Computed values

## Ru4RhGa5 in P4/mmm
DFT (r2SCAN) results
mean Bader basin volume (Ru): 16.1 Å³
mean Bader basin volume (Rh): 16.4 Å³
mean Bader basin volume (Ga): 10.8 Å³

## N4 P1 Pr1 Zn2 in No. 121
r2SCAN shifted to the HSE06 gap results
remark: 4f levels left out
onset of direct absorption at 1 per μm: 3.88 eV
calculated onset above band gap: 0.44 eV
onset of direct absorption at 10 per μm: 4.19 eV
direct absorption at 589 nm: 0.00 per μm
efficiency of an ideal solar cell 0.5 μm thick by direct absorption: 0.2 %

## TiVCr in I4mm
DFT (r2SCAN) results
reflectance (450 nm): 52 %
reflectance (550 nm): 52 %
reflectance (633 nm): 53 %
reflectance (650 nm): 54 %

## Ca2La4Sb3O2 in I4/mmm
r2SCAN+rVV10 results
volume: 27.6 Å³/atom

## La2MgSn2 in P4/mbm
DFT (r2SCAN) results
unscreened plasma energy of free electrons: 2.23 eV
least unscreened plasma energy over polarisations: 2.10 eV
lowest plasmon: 12.43 eV
sunlight absorbed by an opaque piece: 51 %
daylight through a 10 nm film: 24 %
width of hyperbolic range: 0.00 eV

## cubic RbGeI3
r2SCAN+rVV10 shifted to the HSE06 gap results
direct absorption at 589 nm: 31 per μm
efficiency of an ideal solar cell 0.5 μm thick by direct absorption: 19.3 %

## La6Pt3Ag in P21/m
DFT (r2SCAN) results
net spin moment (with spin-orbit coupling): 0.36 μB per formula unit

## palladium arsenide (Pd6As) in No. 123
DFT (r2SCAN) results
resistivity times mean free path along worst axis: 12.9 ×10⁻¹⁶ Ω m²

## thallium rhodium neptunium selenide (Tl3Rh2NpSe6) in No. 12
hybrid DFT (HSE06) results
calculated band gap: 0.00 eV

## Cs1 K1 S2 Se1 Sn1 in No. 12
r2SCAN+rVV10 results
mean Bader basin volume (Cs): 39.0 Å³
mean Bader basin volume (K): 22.8 Å³
mean Bader basin volume (Sn): 19.5 Å³
mean Bader basin volume (Se): 44.8 Å³
mean Bader basin volume (S): 37.2 Å³

## Ca-Rh-Ir-Ga compound CaRh2IrGa4 in No. 166
DFT (r2SCAN) results
mean Bader charge (Ca): 1.39 e
mean Bader charge (Rh): -0.85 e
mean Bader charge (Ir): -1.01 e
mean Bader charge (Ga): 0.33 e

## C32H16CuF12N8Sb2 in No. 2
r2SCAN+rVV10 results
sizes of spin moments (with spin-orbit coupling, Cu): 0.60 μB
net spin moment (with spin-orbit coupling): 0.86 μB per formula unit

## RbNaPaBr6 in P-31c
r2SCAN+rVV10 results
other spins edge below the valence band top: 2.46 eV
other spins edge above the conduction band bottom: 0.42 eV

## cesium silver ytterbium chloride (Cs2AgYbCl6) in No. 225
r2SCAN+rVV10 results
magnetic moment: 0.00 μB/atom

## nickel cobalt chromium sulfide (NiCo3Cr8S16) in No. 160
DFT (r2SCAN) results
bulk modulus: 91 GPa

## Ba2Mg3 in Fdd2
DFT (r2SCAN) results
elastic constant (C44): 3.1 GPa
elastic constant (C55): 5.6 GPa
elastic constant (C66): 12.1 GPa

## C9H7ClN2O2 in No. 2
r2SCAN+rVV10 results
distance to the next valence band: 0.04 eV

## CoIr in Pmmn
DFT (r2SCAN) results
shear modulus: 133 GPa
Young's modulus: 343 GPa
Poisson ratio: 0.29
density: 16.3 g/cm³
hydrostatic bulk modulus: 278 GPa
universal anisotropy index: 0.29

## Ca-Pd-Al compound Ca3Pd2Al3 in No. 62
DFT (r2SCAN) results
electrons per atom (filled shells, Pd 4d): 9.4
band centre from the Fermi level (filled shells, Pd 4d): -3.65 eV
electrons per atom (filled shells, Al 3p): 2.6
band centre from the Fermi level (filled shells, Al 3p): -2.08 eV

## Ca-Mg compound Ca5Mg6 in No. 12
DFT (r2SCAN) results
volume: 30.6 Å³/atom

## Pd-Ag-Au compound PdAgAu in No. 107
DFT (r2SCAN) results
interband ε2 (3 eV): 9.5
interband ε2 (5 eV): 4.6

## strontium molybdenum oxide (Sr2MoO5) in No. 1
DFT (r2SCAN) results
bulk modulus: 58 GPa

## I1 O3 Sc1 Sr2 in No. 129
r2SCAN+rVV10 results
electrons per atom (filled shells, Sc 3d): 1.3
band centre from the valence band top (filled shells, Sc 3d): -2.26 eV
electrons per atom (filled shells, O 2p): 5.2
band centre from the valence band top (filled shells, O 2p): -1.74 eV
electrons per atom (filled shells, I 5p): 5.6
band centre from the valence band top (filled shells, I 5p): -1.19 eV

## Ta-Mo-Fe compound TaMo2Fe9 in No. 166
DFT (r2SCAN) results
mean Bader charge (Ta): 1.17 e
mean Bader charge (Mo): 0.33 e
mean Bader charge (Fe): -0.20 e

## ordered SnTe0.5Se0.5 in No. 166
r2SCAN+rVV10 results
volume: 29.2 Å³/atom

## Ni-Cu compound NiCu3 in No. 194
DFT (r2SCAN) results
colour CIELAB (L*): 83
colour CIELAB (a*): 0.00
colour CIELAB (b*): 2
colour CIELAB (C*): 2

## Ta-Nb-W compound Ta3Nb2W in No. 74
DFT (r2SCAN) results
width of hyperbolic range: 0.00 eV
mean interband ε2 from 800 to 2500 nm: 18

## Sc-Pd-Zn compound Sc3Pd2Zn7 in No. 166
DFT (r2SCAN) results
reflectance (450 nm): 42 %
reflectance (550 nm): 44 %
reflectance (633 nm): 57 %
reflectance (650 nm): 61 %

## scandium ruthenium boride (ScRu2B3) in No. 63, ruthenium-99 Mössbauer spectra
DFT (r2SCAN) results
mean isomer shift against Ru metal: -0.26 mm/s

## calcium gallium iodide (CaGa2I6) in No. 146
r2SCAN+rVV10 results
electron effective mass: 1.20 m_e

## cesium magnesium manganese chloride (CsMgMnCl6) in No. 5
r2SCAN+U+rVV10 results
magnetic moment: 0.44 μB/atom

## thallium iridium fluoride (Tl2IrF6) in No. 139
DFT (r2SCAN) results
nearest neighbours (Ir–F): 1.93 Å
nearest neighbours (Tl–F): 2.97 Å